## Pd5InSb [P4/mmm]
HSE06 results
DOS near E$_{F}$ (about ±0.2 eV): 0.139 states/eV per atom

## orthorhombic PbSn [Pmma]
MS0 results
DOS near E$_{F}$ (about ±0.2 eV): 0.177 states/eV per atom
average band velocity magnitude at E$_{F}$: 6.961 10⁵ m/s

## B1 HfC, +3% (111) biaxial strain, out-of-plane dimension fixed
HISS+SOC results
DOS near E$_{F}$ (about ±0.2 eV): 0.091 states/eV per atom
strain energy E$_{s}$: 42.66 meV atom⁻¹
average of the two in-plane principal stresses (tension taken as positive): 17.33 GPa

## tetragonal NiCu$_{4}$ [I4/m], -1.2% equibiaxial strain in (001)
LDA results
DOS near E$_{F}$ (about ±0.2 eV): 0.422 states/eV per atom